[v2-sregTM] triclinic C10H15N3O8 (space group P1, No. 1) (remark: doubtful): hole mass (harmonic mean over directions) = 3.175 m_e
[PBEsol] monoclinic La2C2N4O (space group C2/c, No. 15) (remark: doubtful): hole mass (harmonic mean over directions) = 1.567 m_e
[r²SCAN] rhombohedral BaBi2HfO6 (space group R3, No. 146), [0001]–[1-100] shear strain: +0.75% (remark: doubtful): hole mass (harmonic mean over directions) = 2.064 m_e
[TPSS] orthorhombic CsAuS2 (space group Cmcm, No. 63): hole mass (harmonic mean over directions) = 1.185 m_e
[WC] CaC2 (space group I4/mmm), -1.2% biaxial strain in the (110) plane: hole mass (harmonic mean over directions) = 2.229 m_e
[PBEsol] monoclinic Rb2BaCd2S4 (space group C2/m, No. 12), lattice parameters set to Cs2BaCd2S4 values (remark: doubtful): hole mass (harmonic mean over directions) = 1.159 m_e
[GLLB-SC] MgSnSeTe (space group P63mc), on the lattice of CdSnSeTe: hole mass (harmonic mean over directions) = 0.514 m_e
[r²SCAN] CdCN2 (space group R-3m), -2.4% biaxial strain in the (0001) plane, other dimensions held (remark: doubtful): hole mass (harmonic mean over directions) = 0.810 m_e
[rVV10] triclinic C22H24S2 (space group P-1, No. 2) (remark: doubtful): hole mass (harmonic mean over directions) = 3.130 m_e
[r²SCAN] tetragonal NaAu3ZrTe4 (space group P-42m, No. 111), ε_biax = -3.6% in the (100) plane (remark: doubtful): hole mass (harmonic mean over directions) = 0.590 m_e
[PBEsol] rhombohedral SnSi5 (space group R32, No. 155) (remark: doubtful: the gap is so narrow that the bands may be inverted): hole mass (harmonic mean over directions) = 0.231 m_e
[vdW-DF3-opt1] Os2Al3Ga (space group C2): hole mass (harmonic mean over directions) = 0.184 m_e
[PBEsol] trigonal MgMnTeO6 (space group P312, No. 149), under 8 GPa pressure (remark: not the ground state): hole mass (harmonic mean over directions) = 2.752 m_e, largest spin moment on one atom = 2.620 μB, magnetocrystalline anisotropy (positive for an easy axis) = 0.014 meV/atom, magnetocrystalline anisotropy per volume (positive for an easy axis) = 0.220 MJ/m³, orbital moment of the most magnetic element = -0.020 μB
[PBEsol] trigonal CaAt2 (calcium astatide) (space group P-3m1, No. 164), ε_biax = +1% in the (0001) plane: hole mass (harmonic mean over directions) = 0.580 m_e
[r²SCAN+rVV10] Pt3Nb2S8 (space group P-3m1) (remark: doubtful): hole mass (harmonic mean over directions) = 1.851 m_e
[rev-vdW-DF2] rhombohedral Ge2Bi2S2Te3 (space group R3m, No. 160), ε_biax = +0.8% in the (0001) plane: hole mass (harmonic mean over directions) = 0.446 m_e, energy relative to the unstrained cell = 0.761 meV/atom, mean in-plane stress, positive in tension = 0.568 GPa
[rev-vdW-DF2] trigonal Ga4TeSe2S (space group P3m1, No. 156) (remark: doubtful: the gap is so narrow that the bands may be inverted): hole mass (harmonic mean over directions) = 0.251 m_e
[r²SCAN] Cs2Na2HfSe4 (space group C222): hole mass (harmonic mean over directions) = 1.416 m_e
[vdW-DF2] tetragonal Sc5AgSe8 (space group I-4, No. 82): hole mass (harmonic mean over directions) = 0.889 m_e
[r²SCAN] monoclinic Ta2O5 (tantalum(V) oxide) (space group C2/m, No. 12), +0.8% strain applied along the [001] axis (remark: doubtful: it relaxed to a cell whose proportions differ from the given one's by over 8%): hole mass (harmonic mean over directions) = 1.273 m_e, energy relative to the unstrained cell = -0.060 meV/atom, uniaxial stress, positive in tension = 0.052 GPa
[PBEsol] hexagonal RbTlSc2S4 (space group P-6m2, No. 187): hole mass (harmonic mean over directions) = 0.654 m_e
[SCAN+rVV10] tetragonal CO2 (carbon dioxide) (space group P42/mnm, No. 136), under 0.5 GPa pressure (remark: doubtful): hole mass (harmonic mean over directions) = 2.604 m_e
[r²SCAN] rhombohedral MgZn4S3Se2 (space group R3m, No. 160): hole mass (harmonic mean over directions) = 0.427 m_e
[r²SCAN+D3(BJ)-ATM] C3H20N4O10 (space group Fmm2) (remark: doubtful): hole mass (harmonic mean over directions) = 6.036 m_e
[r²SCAN+D3(BJ)] monoclinic C5H8NO3PS (space group P21/c, No. 14) (remark: doubtful): hole mass (harmonic mean over directions) = 4.962 m_e
[AM05] Li2SrGeSe4 (space group I-42m), at 2 GPa: hole mass (harmonic mean over directions) = 0.602 m_e
[PBEsol] cubic Ag2HfWO6 (space group Fm-3m, No. 225): hole mass (harmonic mean over directions) = 1.785 m_e
[HSE06] cubic Sr2AgSb (space group Fm-3m, No. 225) (remark: doubtful: the gap is so narrow that the bands may be inverted): hole mass (harmonic mean over directions) = 0.078 m_e
[GLLB-SC] triclinic AlGaP2Te4Se4 (space group P1, No. 1), +1% strain applied along the [100] axis: hole mass (harmonic mean over directions) = 0.788 m_e
[LDA (VWN)] β-Zn2V2O7 (space group C2/m), -4.5% biaxial strain in the (001) plane: hole mass (harmonic mean over directions) = 2.312 m_e
[rVV10] rhombohedral C6H18Cr2N12 (space group R-3, No. 148), -0.8% strain applied along the [1-100] axis (remark: doubtful): hole mass (harmonic mean over directions) = 7.273 m_e
[PBEsol] monoclinic HfWO5 (space group C2/m, No. 12), Cm ordering, 86% unlike pairs (remark: doubtful): hole mass (harmonic mean over directions) = 2.216 m_e